First-principles data

Crystal	Symmetry	Functional	Result	experiment
indium tin antimonide InSnSb2	Cmmm	LDA	mean atomic volume 27.7 Å³/atom	-
SiN	Pnnm	r2SCAN	density 2.803 g/cm3; avg. NN distance rNN 1.739 angstrom; cell length a 4.794 angstrom; cell parameter along the b axis 7.210 angstrom; unit cell dimension c 2.886 angstrom; avg. distance from Si to its 4 NNs 1.895 angstrom	SiN (phase not stated): density 3.17 g/cm³ (silicocyanogen, (Si2N2)x)